First-principles data

## a shorted capacitor of polar (Pca21) Hf0.5Zr0.5O2 (001) between Ni(110) electrodes, 8 cation planes thick, ordered alloy, fcc Ni strained to fit the film, abrupt single-domain model, polarization counted from cubic fluorite
PBEsol with a finer k-mesh on r2SCAN+rVV10 geometries results
remark: the same calculation in r2SCAN+rVV10 missed its lab check; includes any change in the interface's bonding
change in the electron barrier on polarization switching (pointing away from the electrode minus toward it): -0.88 eV

## shorted FeCAP made of (001)-oriented Pca21 HfO₂ and W(110) electrodes, 8 cation planes thick, bcc W strained to fit the film, abrupt single-domain model, polarization counted from cubic fluorite, with 1/2 O removed for each outermost cation at its top interface, at the bottom electrode
PBEsol with a finer k-mesh on r2SCAN+rVV10 geometries results
remark: the same calculation in r2SCAN+rVV10 missed its lab check; includes any change in the interface's bonding
change in the electron barrier on polarization switching (pointing away from the electrode minus toward it): -0.62 eV

## a shorted capacitor of wurtzite Al0.67Sc0.33N (0001) between Mo(110) electrodes, 8 cation planes thick, ordered alloy with zigzag chains of the rarer cation, at +2% biaxial strain, bcc Mo strained to fit the film, abrupt single-domain model
TASK on r2SCAN+rVV10 geometries results
remark: the same calculation in r2SCAN+rVV10 missed its lab check; the electrode is strained by up to 5.7%; includes any change in the interface's bonding
change in the electron barrier on polarization switching (pointing away from the electrode minus toward it): -0.28 eV

## shorted FeCAP made of (001)-oriented Pca21 HfO₂ and Mo(110) electrodes, 8 cation planes thick, bcc Mo strained to fit the film, abrupt single-domain model, polarization counted from cubic fluorite, with 1 O added for each outermost cation at its top interface, at the bottom electrode
LDA on r2SCAN+rVV10 geometries results
remark: the same calculation in r2SCAN+rVV10 missed its lab check; includes any change in the interface's bonding
change in the electron barrier on polarization switching (pointing away from the electrode minus toward it): -0.43 eV

## shorted capacitor of wurtzite Al0.67Sc0.33N (0001) on Ti-ended TiN(111) and under W(110), 8 cation planes thick, ordered alloy with zigzag chains of the rarer cation, rock-salt TiN and bcc W strained to fit the film, abrupt single-domain model, at the top electrode
PBEsol on r2SCAN+rVV10 geometries results
remark: the same calculation in r2SCAN+rVV10 missed its lab check; the bottom electrode is strained by up to 5.6%; includes any change in the interface's bonding
change in the electron barrier on polarization switching (pointing away from the electrode minus toward it): -0.43 eV

## metal-ferroelectric-metal stack of (001)-oriented P4mm PbZr₀.₅Ti₀.₅O₃ and Au(001) electrodes at zero bias, 17 metal-cation planes, (Zr,Ti)O₂-ended, ordered alloy, fcc Au coherently strained to the film, abrupt and single-domain
TASK on r2SCAN+rVV10 geometries results
remark: the same calculation in r2SCAN+rVV10 missed its lab check; sensitive to the k-mesh; includes any change in the interface's bonding
change in the electron barrier on polarization switching (pointing away from the electrode minus toward it): 1.40 eV

## a shorted capacitor of polar (Pca21) Hf0.5Zr0.5O2 (001) on Ti-ended TiN(111) and under Ir(111), 8 cation planes thick, ordered alloy, rock-salt TiN and fcc Ir strained to fit the film, abrupt single-domain model, polarization counted from cubic fluorite, at the bottom electrode
LDA on r2SCAN+rVV10 geometries results
remark: the same calculation in r2SCAN+rVV10 missed its lab check; the top electrode is strained by up to 6.9%; includes any change in the interface's bonding
change in the electron barrier on polarization switching (pointing away from the electrode minus toward it): 0.58 eV

## a shorted capacitor of polar (Pca21) Hf0.5Zr0.5O2 (001) between Mo(110) electrodes, 8 cation planes thick, ordered alloy, bcc Mo strained to fit the film, abrupt single-domain model, polarization counted from cubic fluorite, with Y in place of all the outermost cations and 1/2 O removed for each outermost cation at its top interface, at the bottom electrode
r2SCAN+rVV10 results
remark: this method missed its lab check; includes any change in the interface's bonding
change in the electron barrier on polarization switching (pointing away from the electrode minus toward it): 0.07 eV
effective screening length: 0.007 Å

## shorted FeCAP made of (001)-oriented Pca21 HfO₂ and Zr(0001) electrodes, hcp zirconium constrained to the film's in-plane cell, film 8 cationic layers thick, one domain, sharp interfaces, polarization defined against the cubic fluorite parent
r2SCAN+rVV10 results
remark: this method missed its lab check; the electrode is strained by up to 7.1%; an electrode reconstructed; includes any change in the interface's bonding
change in the electron barrier on polarization switching (pointing away from the electrode minus toward it): -0.23 eV
effective screening length: -0.018 Å

## shorted FeCAP made of (001)-oriented Pca21 HfO₂ and Pd(111) electrodes, 8-cation-layer monodomain film, abrupt interfaces, face-centered cubic palladium strained to match, cubic fluorite as the polarization reference
PBEsol with a finer k-mesh on r2SCAN+rVV10 geometries results
remark: the same calculation in r2SCAN+rVV10 missed its lab check; the electrode is strained by up to 5.3%; an electrode reconstructed; includes any change in the interface's bonding
change in the electron barrier on polarization switching (pointing away from the electrode minus toward it): -0.70 eV

## a shorted capacitor of wurtzite Al0.67Sc0.33N (0001) on Pt(111) and under Ti(0001), 8 cation planes thick, ordered alloy with zigzag chains of the rarer cation, fcc Pt and hcp Ti strained to fit the film, single domain, at the top electrode
RPBE on r2SCAN+rVV10 geometries results
remark: the same calculation in r2SCAN+rVV10 missed its lab check; an electrode reconstructed; an interface reacted; includes any change in the interface's bonding
change in the electron barrier on polarization switching (pointing away from the electrode minus toward it): 0.26 eV

## a shorted capacitor of wurtzite Zn0.67Mg0.33O (0001) between Ni-ended NiAl(001) electrodes, 8 cation planes thick, ordered alloy with zigzag chains of the rarer cation, CsCl-type NiAl strained to fit the film, abrupt single-domain model
LDA on r2SCAN+rVV10 geometries results
remark: the same calculation in r2SCAN+rVV10 missed its lab check; a band edge is near the Fermi level in r2SCAN+rVV10, so carriers may spill into the film; includes any change in the interface's bonding
change in the electron barrier on polarization switching (pointing away from the electrode minus toward it): -0.39 eV

## shorted FeCAP made of (111)-oriented Pca21 Hf₀.₅Zr₀.₅O₂ and Ru(0001) electrodes, 6 cation planes thick, ordered alloy, hcp Ru strained to fit the film, abrupt single-domain model, polarization counted from cubic fluorite, with Mo in place of all the outermost cations and 1 O added for each outermost cation at its top interface, at the top electrode
PBEsol with a finer k-mesh on r2SCAN+rVV10 geometries results
remark: the same calculation in r2SCAN+rVV10 missed its lab check; rough, as the potential in the film isn't linear; includes any change in the interface's bonding
change in the electron barrier on polarization switching (pointing away from the electrode minus toward it): 0.18 eV

## wurtzite-phase Al₀.₆₇Sc₀.₃₃N(0001) layer between two platinum (111) contacts held at the same potential, 8 cation planes thick, ordered alloy with zigzag chains of the rarer cation, fcc Pt strained to fit the film, abrupt single-domain model, with W in place of the metal of the electrode's first plane at its top interface, at the bottom electrode
spin-polarized r2SCAN+rVV10 on geometries relaxed without spin results
remark: the same calculation in r2SCAN+rVV10 missed its lab check; an electrode reconstructed; includes any change in the interface's bonding
change in the electron barrier on polarization switching (pointing away from the electrode minus toward it): -0.47 eV

## ferroelectric o-phase (Pca21) ZrO₂ (001) layer between two grounded Ti-terminated TiN (111) contacts, 8 cation planes thick, rock-salt TiN strained to fit the film, abrupt single-domain model, polarization counted from cubic fluorite, with 1/2 O removed for each outermost cation at its top interface, at the top electrode
r2SCAN+rVV10 results
remark: this method missed its lab check; a band edge is near the Fermi level in r2SCAN+rVV10, so carriers may spill into the film; electrons in the film probably pin an interface's barrier; includes any change in the interface's bonding
change in the electron barrier on polarization switching (pointing away from the electrode minus toward it): 0.61 eV

## ferroelectric o-phase (Pca21) ZrO₂ (001) layer between two grounded C-terminated TaC (111) contacts, 8 cation layers, rock-salt TaC strained to match the film, abrupt interfaces, single domain, polarization referenced to cubic fluorite
LDA on r2SCAN+rVV10 geometries results
remark: the same calculation in r2SCAN+rVV10 missed its lab check; an electrode reconstructed; includes any change in the interface's bonding
change in the electron barrier on polarization switching (pointing away from the electrode minus toward it): -0.35 eV

## ferroelectric orthorhombic (Pca2_1) ZrO₂ (001) film sandwiched between short-circuited NiO₂-terminated LaNiO₃(001) electrodes, thickness 8 cation planes, electrode cubic perovskite LaNiO₃ matched to the film lattice, ideal abrupt monodomain model, polarization measured from the cubic fluorite reference
r2SCAN+rVV10 results
remark: this method missed its lab check; the electrode is strained by up to 5.7%; an electrode reconstructed; sensitive to spin; carriers spilled into the film in r2SCAN+rVV10, so barriers and fields reflect a pinned band edge, not the interface; includes any change in the interface's bonding
change in the electron barrier on polarization switching (pointing away from the electrode minus toward it): 0.15 eV
effective screening length: 0.013 Å

## a shorted capacitor of polar (Pca21) Hf0.5Zr0.5O2 (001) between RuAl(110) electrodes, 8 cation planes thick, ordered alloy, CsCl-type RuAl strained to fit the film, abrupt single-domain model, polarization counted from cubic fluorite, with 1/2 O added for each outermost cation at its top interface, at the bottom electrode
PBEsol on r2SCAN+rVV10 geometries results
remark: the same calculation in r2SCAN+rVV10 missed its lab check; includes any change in the interface's bonding
change in the electron barrier on polarization switching (pointing away from the electrode minus toward it): -0.08 eV

## ferroelectric orthorhombic (Pca2_1) ZrO₂ (001) film sandwiched between short-circuited SrO-terminated SrVO₃(001) electrodes, thickness 8 cation planes, electrode cubic perovskite SrVO₃ matched to the film lattice, ideal abrupt monodomain model, polarization measured from the cubic fluorite reference
RPBE on r2SCAN+rVV10 geometries results
remark: the same calculation in r2SCAN+rVV10 missed its lab check; the electrode is strained by up to 6.3%; sensitive to spin; includes any change in the interface's bonding
change in the electron barrier on polarization switching (pointing away from the electrode minus toward it): -0.60 eV

## a shorted capacitor of polar (Pca21) Hf0.5Zr0.5O2 (001) between W(110) electrodes, 8 cation planes thick, ordered alloy, bcc W strained to fit the film, abrupt single-domain model, polarization counted from cubic fluorite, with Hf in place of all the outermost cations at its top interface, at the bottom electrode
RPBE on r2SCAN+rVV10 geometries results
remark: the same calculation in r2SCAN+rVV10 missed its lab check; includes any change in the interface's bonding
change in the electron barrier on polarization switching (pointing away from the electrode minus toward it): -0.50 eV

## ferroelectric o-phase (Pca21) Hf₀.₅Zr₀.₅O₂ (001) layer between two grounded N-terminated ZrN (111) contacts, 8-cation-layer ordered-alloy film, NaCl-type ZrN coherently strained to it, single domain, atomically abrupt interfaces, cubic fluorite as the polarization reference
PBEsol with a finer k-mesh on r2SCAN+rVV10 geometries results
remark: the same calculation in r2SCAN+rVV10 missed its lab check; the electrode is strained by up to 6.7%; an electrode reconstructed; includes any change in the interface's bonding
change in the electron barrier on polarization switching (pointing away from the electrode minus toward it): -0.48 eV

## a shorted capacitor of polar (Pca21) Hf0.5Zr0.5O2 (001) between Ta(110) electrodes, 8 cation planes thick, ordered alloy, bcc Ta strained to fit the film, abrupt single-domain model, polarization counted from cubic fluorite
r2SCAN+rVV10 results
remark: this method missed its lab check; includes any change in the interface's bonding
change in the electron barrier on polarization switching (pointing away from the electrode minus toward it): -0.59 eV
effective screening length: -0.043 Å

## shorted FeCAP made of (001)-oriented Pca21 HfO₂ and Hf(0001) electrodes, hcp hafnium constrained to the film's in-plane cell, film 8 cationic layers thick, one domain, sharp interfaces, polarization defined against the cubic fluorite parent
LDA on r2SCAN+rVV10 geometries results
remark: the same calculation in r2SCAN+rVV10 missed its lab check; the electrode is strained by up to 5.6%; includes any change in the interface's bonding
change in the electron barrier on polarization switching (pointing away from the electrode minus toward it): -0.60 eV